Calculations on V_Ru^{×} in hexagonal YRuP [P-62m, #189] (simulation box of 27 atoms) with vdW-DF3-opt1 yield a density of states within about 0.4 eV of the Fermi level of 0.356 states/eV per atom. Calculations on Te_P in tetragonal Cu5AlP [P4/mmm, #123] (1/4 substitution) with LDA yield a density of states within about 0.4 eV of the Fermi level of 0.319 states/eV per atom. With PBEsol, we obtain for V_Mg^{×} in tetragonal MgHfRh4Zn2 [P4/mmm, #123] (simulation box of 32 atoms) a density of states within about 0.4 eV of the Fermi level of 0.528 states/eV per atom. With r2SCAN+D3(BJ), we obtain for rhombohedral Ti2SbTe2 [R-3m, #166] a density of states within about 0.4 eV of the Fermi level of 0.741 states/eV per atom. Calculations on Nb_Ti in tetragonal Ti2FeCoSb2 [P-4m2, #115] (1/8 substitution) with PBEsol yield a density of states within about 0.4 eV of the Fermi level of 0.972 states/eV per atom, a spin polarisation near the Fermi level of -18.76 %, a net spin moment of the cell of 2.201 μB and a largest spin moment on one atom of 0.619 μB. Calculations on a neutral C-on-Si antisite (site 2 of 3) in Hf2WSi3C6 [P3m1] (36-atom cell) with PBEsol yield a density of states within about 0.4 eV of the Fermi level of 0.222 states/eV per atom. Calculations on Re substituting for Ru in layered perovskite Sr2RuO4 [I4/mmm] (1 in 5) with PBEsol yield a density of states within about 0.4 eV of the Fermi level of 0.369 states/eV per atom, a spin polarisation near the Fermi level of -1.26 %, a net spin moment of the cell of 1.721 μB and a largest spin moment on one atom of 0.245 μB. With GFN1-xTB (tight binding), we obtain for In_Nb in trigonal NbS [P-3m1, #164] (1/18 substitution) (remark: doubtful: it relaxed to a cell whose proportions differ from the given one's by over 8%) a density of states within about 0.4 eV of the Fermi level of 1.271 states/eV per atom. With r2SCAN, we obtain for V_Ru^{×} in cubic Y2RuNi [Fm-3m, #225] (simulation box of 32 atoms) a density of states within about 0.4 eV of the Fermi level of 0.576 states/eV per atom. Calculations on V_Al^{×} (4-fold site) in tetragonal Ti2CoAl2 [I4mm, #107] (simulation box of 25 atoms) with vdW-DF3-opt1 yield a density of states within about 0.4 eV of the Fermi level of 0.889 states/eV per atom. Calculations on tetragonal La2Pt3AgSi4 [P-4m2, #115] with MS1 yield a density of states within about 0.4 eV of the Fermi level of 0.411 states/eV per atom. With vdW-DF-cx, we obtain for Sb_Te in tetragonal Pd2MnTe4 [I41/amd, #141] (1/16 substitution) a density of states within about 0.4 eV of the Fermi level of 0.642 states/eV per atom, a spin polarisation near the Fermi level of -12.86 %, a net spin moment of the cell of 10.36 μB and a largest spin moment on one atom of 3.231 μB. Calculations on In_Mg in tetragonal Mg2YPd5 [I4/mmm, #139] (1/8 substitution) with r2SCAN+SOC yield a density of states within about 0.4 eV of the Fermi level of 0.322 states/eV per atom. With r2SCAN, we obtain for V_P^{×} in orthorhombic Ba4GeP [Fddd, #70] (simulation box of 24 atoms) a density of states within about 0.4 eV of the Fermi level of 0.623 states/eV per atom. Calculations on MgY2Zn3 [P-3m1] with HSE06 yield a density of states within about 0.4 eV of the Fermi level of 0.419 states/eV per atom. Calculations on a neutral Mg vacancy in MgTaRh2 [I4/mmm] (32-atom cell) with BEEF-vdW yield a density of states within about 0.4 eV of the Fermi level of 0.429 states/eV per atom. With r2SCAN, we obtain for a neutral Ag vacancy in Sr2Ag2NiO2Se2 [I4/mmm] (36-atom cell) a density of states within about 0.4 eV of the Fermi level of 0.136 states/eV per atom and a spin polarisation near the Fermi level of 17.34 %. Calculations on Mg_Au in hexagonal NbAu2 [P6/mmm, #191] (1/18 substitution) with HSE06 yield a density of states within about 0.4 eV of the Fermi level of 0.307 states/eV per atom. With PBEsol, we obtain for V_Pd^{×} in orthorhombic Mg5PdZn2 [Fmmm, #69] (simulation box of 32 atoms) a density of states within about 0.4 eV of the Fermi level of 0.322 states/eV per atom. Calculations on W2Mo [Cmmm] with r2SCAN-L yield a density of states within about 0.4 eV of the Fermi level of 0.494 states/eV per atom. With r2SCAN+SOC, we obtain for Pt_Rh in cubic CrRh3 [Pm-3m, #221] (16.7% Pt doping) a density of states within about 0.4 eV of the Fermi level of 1.041 states/eV per atom, a net spin moment of the cell of 3.716 μB, a largest spin moment on one atom of 2.874 μB and a largest orbital moment on one atom, in size of 0.068 μB. With r2SCAN, we obtain for F_B in cubic Hf4BC3 [Pm-3m, #221] (1/4 substitution) a density of states within about 0.4 eV of the Fermi level of 0.162 states/eV per atom. With r2SCAN, we obtain for Zr3Nb2MoN6 [P-6m2] a density of states within about 0.4 eV of the Fermi level of 0.432 states/eV per atom. With PBEsol, we obtain for a neutral Pd vacancy in MnFePdNi [Cm] (32-atom cell) a density of states within about 0.4 eV of the Fermi level of 1.393 states/eV per atom, a spin polarisation near the Fermi level of -5.19 % and a largest spin moment on one atom of 2.267 μB.